Computed values

According to r2SCAN, the (1 1 6) facet of MnNi2 (#141) has a r2SCAN-calculated hydrogen adsorption energy ΔE_H of -0.68 eV, a r2SCAN-calculated chlorine adsorption energy ΔE_Cl of -1.80 eV and a r2SCAN adsorption energy of H relative to that of Cl of 1.12 eV.